Computed values

Formula & Symmetry & System & Theory & Remark & Specific surface energy [J/m2] & measured \\
\hline
cubic lithium sulfide & - & (1 1 0)-oriented surface, 4.0 Å film & BLYP & doubtful: it includes the strain energy of another functional's geometry & 0.39 & - \\
tetragonal Rb₂ClI & P4/mmm, #123 & (1 1 0)-oriented surface, 8.8 Å film & PET-OMat-S+D3(BJ) (machine-learned potential) & - & 0.22 & - \\
monoclinic AgPt₃Au₂ & C2, #5 & (1 0 0)-oriented surface, 4.6 Å film & r2SCAN & - & 1.20 & - \\
orthorhombic PtNi₂ & Immm, #71 & (1 0 0)-oriented surface, 5.3 Å film & PBEsol & doubtful: it includes the strain energy of another functional's geometry & 2.49 & - \\
KLiAu2S2 & Amm2 & (010) surface, 11.7 Å film & PBEsol & doubtful: it includes the strain energy of another functional's geometry & 0.05 & - \\
hcp rhenium & - & (101̄1)-oriented surface, 10.5 Å film & PBEsol & - & 3.73 & - \\
orthorhombic Cu₂InAl₃ & Fmm2, #42 & (1 1 0)-oriented surface, 8.6 Å film & PBEsol & - & 1.06 & - \\
InGaAl2O6 & P-3m1 & (10-10) surface, 5.5 Å film & PBE+D3(BJ) & doubtful: it includes the strain energy of another functional's geometry & 1.17 & - \\
AgCuS & Cmcm & (100) surface, 3.9 Å film & SevenNet-0 (machine-learned potential) & - & 0.17 & - \\
trigonal Al₃NPAs & P3m1, #156 & (112̄0)-oriented surface, 3.7 Å film & PBE & doubtful: it includes the strain energy of another functional's geometry & 0.32 & - \\
rhombohedral TiOF (titanium(III) oxyfluoride) & R3̄m, #166 & (0001)-oriented surface, 17.3 Å film & MACE-MPA-0 (machine-learned potential) & - & -0.13 & - \\
zincblende copper(I) bromide & - & (1 1 0)-oriented surface, 15.8 Å film & revPBE+U & doubtful: it includes the strain energy of another functional's geometry & 0.01 & - \\
rhombohedral SrCaSTe & R3m, #160 & (112̄0)-oriented surface, 11.0 Å film & PBE & - & 0.63 & - \\
brookite titanium dioxide & - & (0 1 0)-oriented surface, 9.3 Å film & Buckingham (force field) & - & 2.17 & TiO2 (brookite, Pbca): mean surface energy 1 J/m² (calorimetry) \\
orthorhombic GeSiO₄ & Cmmm, #65 & (1 0 0)-oriented surface, 12.1 Å film & LDA & doubtful: it includes the strain energy of another functional's geometry & 1.60 & - \\
orthorhombic Nb₂WCN₂ & Amm2, #38 & (0 1 0)-oriented surface, 4.4 Å film & PBE & - & 2.96 & - \\
Pt3Al & I4/mcm & (101) surface, 8.9 Å film & EAM (force field) & doubtful & 1.85 & - \\
Pt2Mo-type VNi₂ & - & (0 1 0)-oriented surface, 3.5 Å film & PBEsol & - & 3.23 & - \\
rhombohedral indium oxide & - & (0001)-oriented surface, 9.8 Å film & AM05 & - & 1.14 & - \\
CO2 & P3221 & (0001) surface, 7.7 Å film & PBEsol & - & -0.72 & - \\
SiSe2 & I-42d & (110) surface, 12.1 Å film & r2SCAN & doubtful: it includes the strain energy of another functional's geometry & 0.52 & - \\
cubic Au₃Cd & Pm3̄m, #221 & (1 1 1)-oriented surface, 7.3 Å film & PW91 & doubtful: it includes the strain energy of another functional's geometry & 0.60 & - \\
rhombohedral TiNbC₂ & R3̄m, #166 & (112̄0)-oriented surface, 6.2 Å film & PBEsol & - & 3.74 & - \\
trigonal Te (tellurium) & P3₁21, #152 & (0001)-oriented surface, 10.0 Å film & PBE & doubtful: it includes the strain energy of another functional's geometry & 0.33 & - \\